An Al_i⁰ center in Ga2AlSb3 [P3m1] (supercell size: 24 atoms) was studied in PBE, where its maximum host-atom displacement Δr_max equals 2.639 Å. A neutral Zr-on-Ti antisite in ZrTiO4 [Pnc2] (24-atom cell) was studied in PBE, where its maximum host-atom displacement Δr_max equals 0.147 Å. A F_i⁰ center in Au2BiSbTe4 [P1] (supercell size: 32 atoms) was studied in PBE, where its maximum host-atom displacement Δr_max equals 0.573 Å. An O_i⁰ center in ordered Ge0.25Si0.75O2 [C2/m] (supercell size: 36 atoms) was studied in LDA, where its maximum host-atom displacement Δr_max equals 0.836 Å. A Ga_i⁰ center in ordered In0.25Ga0.5Al0.25As [R3m] (supercell size: 32 atoms) was studied in PBE, where its maximum host-atom displacement Δr_max equals 0.172 Å. Within PBE, an Ag_S⁰ center (site 2 of 3) in La3AgGeS7 [P6_3] (supercell size: 24 atoms) is found to have a maximum host-atom displacement Δr_max of 0.262 Å. An O_i⁰ center in LaRu3C2 [P6/mmm] (supercell size: 36 atoms) was studied in PBE, where its maximum host-atom displacement Δr_max equals 0.693 Å. Within r2SCAN, a H_i⁰ center in ordered PbZr0.5Ti0.5O3 [Pm] (supercell size: 30 atoms) is found to have a maximum host-atom displacement Δr_max of 0.270 Å. A F_i⁰ center in PbSi3O8 [C2] (supercell size: 24 atoms) was studied in PBEsol, where its maximum host-atom displacement Δr_max equals 0.868 Å. Within PBEsol, a Co_i⁰ center in CoNi2Si6 [Immm] (supercell size: 36 atoms) is found to have a maximum host-atom displacement Δr_max of 2.655 Å. Within LDA, a H_i⁰ center in tetragonal rutile stannic oxide (+3% biaxial strain in the (001) plane, 24-atom supercell) is found to have a maximum host-atom displacement Δr_max of 0.357 Å. An Al_i⁰ center in ordered AgAl0.5Ga0.5Te2 [I-4] (supercell size: 32 atoms) was studied in PBE, where its maximum host-atom displacement Δr_max equals 2.836 Å. An O_i⁰ center in ordered YTa0.5Nb0.5O4 [C2] (supercell size: 24 atoms) was studied in PBE, where its maximum host-atom displacement Δr_max equals 0.860 Å. Within PBEsol, a N_i⁰ center in LiHg [R-3m] (supercell size: 32 atoms) is found to have a maximum host-atom displacement Δr_max of 0.790 Å. A C_i⁰ center in TaNbMoP3 [P3m1] (+1% biaxial strain in the (0001) plane, 24-atom supercell) was studied in PBEsol, where its maximum host-atom displacement Δr_max equals 0.122 Å. Within PBEsol, a H_i⁰ center in KCu4S3 [P4/mmm] (supercell size: 32 atoms) is found to have a maximum host-atom displacement Δr_max of 1.158 Å. Within r2SCAN, a neutral O interstitial in InGaN2 [R3m] (28-atom cell) is found to have a maximum host-atom displacement Δr_max of 0.594 Å. Within PBEsol, a neutral O interstitial in CuO [P42/mmc] (32-atom cell) is found to have a maximum host-atom displacement Δr_max of 0.688 Å. An Al_i⁰ center in Ga5AlAs6 [P3m1] (supercell size: 36 atoms) was studied in PBEsol, where its maximum host-atom displacement Δr_max equals 2.538 Å. A H_i⁰ center in B2PAs [P-4m2] (supercell size: 32 atoms) was studied in r2SCAN, where its maximum host-atom displacement Δr_max equals 0.475 Å. Within PBE, a Vac_O⁰ center (site 1 of 6) in monoclinic tungstic oxide [P2_1/c] (supercell size: 32 atoms) is found to have a maximum host-atom displacement Δr_max of 0.381 Å. A H_i⁰ center in Na4BaS2Br2 [P4/mmm] (supercell size: 36 atoms) was studied in PBEsol, where its maximum host-atom displacement Δr_max equals 0.472 Å. A Vac_Ti⁰ center (14-fold site) in Ti6BSi2 [P-62m] (supercell size: 27 atoms) was studied in PBE, where its maximum host-atom displacement Δr_max equals 0.103 Å. Within PBE, a neutral Cu interstitial in Zn2HfSnO6 [R3] (40-atom cell) is found to have a maximum host-atom displacement Δr_max of 1.015 Å.